Compound; Case; Theory; Remark; ⁶⁷Zn quadrupolar coupling constant C_Q [MHz]
low-density amorphous InGaZnO4 (4.75 g/cm³); "Zn atom (bonded to 4 O; 3.43 Å from the defect) at an O vacancy holding one H (charge +1; as H on metal; the missing O was bonded to 1 In, 2 Ga and 1 Zn; nearest metals Ga at 1.9 Å, Ga at 2.2 Å, In at 2.3 Å, Zn at 2.5 Å and Ga at 3.0 Å)"; LAK on r2SCAN geometries; "such values missed their lab check; a learned potential made the glass; the sign means little, as η is near 1"; -17.8